Simulation summary

Calculations on a Si dangling bond (backed by two Si and one Ge) with added F near the interface of SiO2 on Si0.75Ge0.25(110) strained to Si (0.9 Å into the Si0.75Ge0.25 from interface 2) with HSE06 (remark: one site in one model; shallow levels aren't counted; a lower structure may be missing) yield a stable charge state q for E_F anywhere in the Si0.75Ge0.25 band gap of 0.00 e. Calculations on molybdenum at an interstitial site in Si2ON2 (space group Cmc2_1) with HSE06 (remark: a lower state may be missing; a charge may not be stable; a further charge may be stable; the carriers may be the host's own; this method missed its lab check) yield a lowest charge state that is stable of -4 e. Calculations on interstitial Rh in monoclinic HfO2 (space group P21/c) (net spin 1 μB at charge +2 and 0 μB at charge +1) with DD-r2SCAN yield a configuration coordinate displacement ΔQ for the +2/+1 transition of 2.44 amu^½ Å and a maximum atomic displacement between charge states +2 and +1 of 0.16 Å. With RPBE on rescaled r2SCAN geometries, we obtain for hydrogen at an interstitial site in VSi2 (space group P6_222) (preferred site, H chemical potential from H2(g)) (remark: not checked against measurements) a dissolution energy neglecting zero-point vibrations of 1.01 eV and a dissolution energy with r2SCAN zero-point correction of 1.10 eV. With harmonic transition-state theory on optB88-vdW//rev-vdW-DF2, we obtain for the elementary step Mo(OH)* → Mo* + OH* on the Si-terminated (112) surface of the tetragonal polymorph of MoSi2 (remark: the same calculation in rev-vdW-DF2 missed its lab check on barriers; the saddle is mainly another motion than the bond's breaking) a log10 k_fwd (s⁻¹) at 200 °C of -0.9, a log10 k_fwd (s⁻¹) at 300 °C of 1.4, a log10 k_fwd (s⁻¹) at 400 °C of 3.0 and a common logarithm of the rate constant of the back reaction in s⁻¹ per site, at 300 °C and unit coverages of 3.5. With harmonic transition-state theory on optB88-vdW//rev-vdW-DF2, we obtain for SiI3CH3(ads) → CH3(ads) + SiI3(ads) on Si-terminated t-WSi2(112) (remark: the same calculation in rev-vdW-DF2 missed its lab check on barriers; only an estimate, as no saddle converged) a log10 k_fwd (s⁻¹) at 200 °C of 0.0, a log10 k_fwd (s⁻¹) at 300 °C of 2.4, a log10 k_fwd (s⁻¹) at 400 °C of 4.1, a common logarithm of the rate constant of the back reaction in s⁻¹ per site, at 300 °C and unit coverages of -9.4 and a log10 of the reactive uptake coefficient per gas-surface collision at T = 300 °C of -7.6. With HSE06 on r2SCAN+rVV10 geometries, we obtain for a free-standing (011) slab of polar orthorhombic (Pca21) ZrO2 with 6 cation layers (polar axis [001], positive face: F⁻ added, negative face: O → F, 1 each per 38 Å²) (remark: not checked against measurements; the k-mesh can miss a band edge) an E_vac − E_CBM(bulk) at the positive polar face of 3.80 eV and an electron affinity from the bulk CBM at the negative polar surface of 1.79 eV. With ωB97M-V/C-PCM//B3LYP-D4, we obtain for the aqueous reaction CH3C(O)OOH + H8OSi4 (SMILES O[SiH]1[SiH2][SiH2][SiH2]1) → CH3COOH + H8O2Si4 (SMILES O[SiH]1O[SiH2][SiH2][SiH2]1) (purely implicit solvation in pure water, undissociated molecules at 1 M) (remark: checked against only a few measurements) a G(products) − G(reactants) at 25 °C of -552.3 kJ/mol. With RPBE, we obtain for a 4-atom Cu cluster on Ti(0001) (unreacted with the surface) (remark: the same calculation in r2SCAN+rVV10 missed its lab check; the slab's magnetism may be an artefact) an energy of the heaped or upright form less the flat-lying form of 1.17 eV. With HSE06 ΔSCF on r2SCAN+rVV10 geometries, we obtain for a surface Ga atom (bonded to 4 O, and to N of the adsorbate; 2.3 Å below the adsorbate-free surface's top heavy atom) beside intact adsorbed NH3 on amorphous InGaZnO4 with 6.9 OH per nm² (coverage 0.86 per nm²) (remark: its lab check passed, but had no case like this; one small patch, and a learned potential made the glass; the surface is metastable, as it has a lower form; its calibration, in a metal, may not carry over) an E_B(Ga 2p3/2) (adsorbate-free surface E_vac = 0, calibrated to one experimental line) of 1122.39 eV. With r2SCAN+rVV10, we obtain for an unsupported (010) thin film of brookite-phase TiO2 with 4 cation layers (pristine surface, indexed using lattice parameters 9.2, 5.4 and 5.1 Å) (remark: not checked against measurements) a surface energy γ (mean of both faces) of 1.27 J/m^2 and an unsigned vacuum potential jump ΔV_vac between opposite faces of 0.00 eV. Calculations on interstitial Si in α-quartz SiO2 (space group P3221) (in its lowest form at each charge) with r2SCAN (remark: not checked against measurements) yield a relaxation volume in charge state +2 with the Fermi level at the valence band maximum of 22.3 Å3, a relaxation volume ΔV_rel of the +2 charge state, Fermi energy at the conduction band edge of 52.1 Å3, a formation energy shift per percent of tensile biaxial (001) strain, q = +2, at E_F = E_V of -102 meV/%, a dE_f/dε for uniaxial stress ∥ [100] (ε > 0 in tension, q = +2, E_F = E_VBM, min. over orientations) of -97 meV/% and a max. dE_f/dε over orientations (uniaxial stress ∥ [100], tensile ε > 0, q = +2, E_F = E_VBM) of 8 meV/%. Calculations on Ruddlesden-Popper Sr2TiO4 with 2 Sr replaced by La and 2 Ti replaced by Sc per 4 formula units (lowest arrangement found, stress-free, space group Pc, the ideal Ruddlesden-Popper cell's axes a ≤ b, single domain at 0 K and fixed strain) with LDA (remark: the same calculation in r2SCAN+rVV10 missed its lab check) yield a mean static dielectric constant ε_0 of 25.2, an ε_a(0) of 28.2, a static relative permittivity along the b axis of 28.2 and a static permittivity parallel to the c axis of 19.2. With r2SCAN, we obtain for the Σ41 (540)[001] symmetric tilt grain boundary in fcc Ir (remark: not checked against measurements; the work of separation may be too high; may not be converged) a separation energy of 4.87 J/m^2. Calculations on the elementary step Ti(CH3)2* + H* → Ti(CH3)* + CH4* on TiSi(210) with Si termination (b < c < a setting) with RPBE//rev-vdW-DF2 (remark: the saddle is only one stage's, and another may be higher; a lower minimum lies just before the saddle; DFT didn't follow the whole path) yield a reaction barrier referenced to the separately adsorbed reactants of 0.69 eV. With HSE06, we obtain for interstitial F in amorphous In-Ga-Zn oxide (In:Ga:Zn = 2:3:1) (at a site where it rests at charge -1 as a fluoride ion, with F bonded to Zn at 2.10 Å, In at 2.18 Å, In at 2.55 Å, In at 2.63 Å, Fermi level at the conduction band minimum, against ½F2) (remark: a learned potential made the glass; not checked against measurements; one site in one model) an E_form, charge state -1 of -3.14 eV. With rev-vdW-DF2, we obtain for the reaction Ru(chd)(CO)3* → Ru(cyclo[CH2CHCHCHCHCH])(CO)3* + H* on Ru(0001) precovered with 3.8 NH per nm² (1.59 nm² cell, chd: 1,3-cyclohexadiene) (remark: this method missed its lab check on clean surfaces' barriers) an activation barrier relative to the adsorbed reactant of 0.66 eV, an apparent activation barrier, referenced to the gas-phase reactant of -2.58 eV and a transition-state destabilisation relative to the clean surface, both energies referenced to the gas (positive = less stable) of 0.61 eV. Calculations on the second transition state in the aqueous cleavage of the Si-O bond of Si(OH)F2-OSiH3 (a cluster model of SiO2) by water (helped by NH4⁺) (3 further explicit waters, etchant at 1 mol/L, associative path; at this point: H transfer) with B3LYP-D4/C-PCM yield a d(Si–O) for the bond to the leaving group of 1.654 Å and a magnitude of the unstable-mode frequency of 386 cm⁻¹. With ωB97M-V//ωB97X-D3(BJ), we obtain for gaseous TiF3Cl (name: chlorotrifluorotitanium) an IE_v of 12.71 eV. With rev-vdW-DF2//r2SCAN+rVV10, we obtain for hexafluoroacetylacetone (enol) adsorbed on Si0.5Ge0.5(100), with OH on each dimer's Si and H on its Ge, on alternate sides of the row (coverage 0.82 per nm², intact) (remark: not checked against measurements; one random arrangement of the alloy; at best metastable, as a reacted form is lower in r2SCAN+rVV10) an energy of adsorption, negative when adsorption is favorable of -0.56 eV. Calculations on a substitutional S atom in the top layer of Mo(110) (S does not stay on-site when relaxed) with RPBE on rescaled rev-vdW-DF2 geometries (remark: the same calculation in rev-vdW-DF2 missed its lab check on pure metals) yield an energy to replace one molybdenum atom with sulfur, using gaseous H2S minus H2 as the source and solid molybdenum as the sink of -1.21 eV and an energy of segregation from the corresponding site 4.4 Å deep to this site (negative if favorable) of -2.85 eV. With ωB97M-V//ωB97X-D3(BJ), we obtain for the gas-phase dissociation AlCl2(NHMe)⁺ → AlCl2⁺ + NHMe (remark: not checked against measurements) an energy change on dissociation at 0 K of 3.07 eV. With r2SCAN-D4//ωB97X-D3(BJ), we obtain for the gas-phase reaction HfCpCl3 + Si(NH2)4 → Hf(NH2)CpCl2 + SiCl(NH2)3 (second reactant: a molecular model of an amino group; surface modeled: silicon nitride) (remark: not checked against measurements; the saddle lies below the separated products; another of the model's groups binds in the highest saddle, which may lie too low) a Δ‡H at 298 K (singlet PES, referenced to separated reactants) of -15.1 kJ/mol. Calculations on the H2O adsorbate on the mixed molybdenum/nitrogen termination of beta-Mo2N(001) with rev-vdW-DF2 (remark: this method missed its lab check on binding energies) yield a harmonic Gibbs free energy of adsorption at 10 Pa and 200 °C of 0.28 eV, a harmonic Gibbs free energy of adsorption at 10 Pa and 300 °C of 0.49 eV and a harmonic Gibbs free energy of adsorption at 10 Pa and 400 °C of 0.70 eV. Calculations on the band of the N-H stretch of hydrogen-bonded NH3 bonded to Ga (mixed with the N-H stretch of hydrogen-bonded NH2 bonded to Ga; the highest in wavenumber of 3 such; 3 modes per cell) on GaN(0001), with NH2 on three in four of the top Ga atoms and NH3 on the rest (1.0 nm² cell) with PBEsol (remark: not checked against measurements; the slab has an unscreened polarization field; rough, from few k-points) yield a total in-plane IR intensity per cell (both components added) of 2200 km/mol. With ωB97M-V//ωB97X-D3(BJ), we obtain for the gas-phase dissociative ionization e⁻ + SbH2(OMe) → SbH2⁺ + OCH3 + 2 e⁻ (remark: not checked against measurements) a thermodynamic threshold energy at 0 K of 11.29 eV. Calculations on gaseous ReOCl2 (name: dichlorooxorhenium) with binary-encounter-Bethe (BEB) theory on Hartree-Fock orbitals with an ωB97M-V threshold (remark: not checked against measurements; Hartree-Fock's electronic state may differ from DFT's) yield a maximum total EI cross section of 11.2 Å² and an electron energy at the peak of the ionisation cross section of 79 eV. Calculations on 6L WS2 (AbA/BcB/AbA/BcB/AbA/BcB) (stacking listed bottom to top, anions in uppercase) with r2SCAN+rVV10 (remark: not checked against measurements) yield a layer-projected weight of the conduction band minimum (CBM) on layer 5 from the bottom of 20 % and a layer-projected weight of the conduction band minimum (CBM) on layer 6 from the bottom of 6 %. Calculations on the antipolar Pbca phase of ZrO2 with Er substituted on 12.5% of the cation sites and 3.12% of the O sites vacant for charge compensation (relaxed lattice parameters and positions (zero stress), one Zr28Er4O62 SQS, no configurational averaging) with HSE06 on r2SCAN+rVV10 geometries (remark: not checked against measurements; a more distorted form of the stress-free polar phase is lower) yield an energy relative to the polar orthorhombic Pca2_1 phase of -12.0 meV per formula unit. With HSE06 on r2SCAN geometries, we obtain for a Zn atom (bonded to 4 O at 1.92 to 2.02 Å) in amorphous 2:1:1 indium-gallium-zinc oxide (quenched sample no. 1, free of defects) (remark: such values missed their lab check; a learned potential made the glass) a C_Q (e²qQ/h) of ⁶⁷Zn of -13.4 MHz. With LAK on r2SCAN geometries, we obtain for an O atom (bonded to 1 In and 3 Zn; 3.99 Å from the defect) at interstitial H (charge +1; as a hydroxyl; nearest metals Ga at 2.3 Å, Zn at 2.4 Å, Ga at 2.8 Å, In at 3.1 Å and Zn at 3.2 Å) in amorphous 4:2:3 indium-gallium-zinc oxide (remark: such values missed their lab check; a learned potential made the glass) a NQCC C_Q for ¹⁷O of -1.16 MHz. Calculations on an In atom (neighbours O at 2.07, 2.08, 2.25 and 2.26 Å; H at 1.71 Å; nearest metal Zn at 2.96 Å; 1.71 Å from the defect) at an O vacancy holding two H (charge 0; as two H on metals; the missing O was bonded to 2 In and 2 Zn; nearest metals Zn at 2.1 Å, Zn at 2.2 Å, In at 2.2 Å, In at 2.5 Å and Zn at 3.5 Å) in amorphous 1:1:2 indium-gallium-zinc oxide with LAK on r2SCAN geometries (remark: such values missed their lab check, which had only other elements; a learned potential made the glass; the sign means little, as η is near 1) yield an indium-115 quadrupolar coupling C_Q of 275 MHz and an EFG asymmetry parameter η of 0.97.